{"compound": "strontium zinc oxide (SrZnO2)", "space_group": "I-4m2", "method": "DFT-HSE06", "HSE06 Fermi surface complexity factor for electrons": 1, "effective mass m* of electrons along the axis of smallest mass from the HSE06 hybrid functional [m_e]": 0.35, "largest principal electron effective mass (HSE06) [m_e]": 0.36, "minimum vertical separation between the two lowest conduction bands near the CBM (HSE06) [eV]": 0.67, "assured Fermi surface complexity factor for electrons from HSE06": 1, "assured electron density-of-states effective mass (HSE06) [m_e]": 0.35}